First-principles data

We ran r²SCAN molecular dynamics on one impact of a neutral 35 eV Ar atom on clean TiN(100) (incident along the normal, on a line that passes 1.08 Å from N at the top and 1.12 Å from Ti 0.2 Å below the top, slab at 0 K) (remark: not checked against measurements; one trajectory, not a mean) and found that its kinetic energy of the scattered Ar is 4.23 eV, its Ar energy retention on reflection is 12.1 %, its exit angle of the scattered Ar from the surface normal is 3 ° and its scattering angle θ of reflected argon (from the direction of incidence) is 177 °.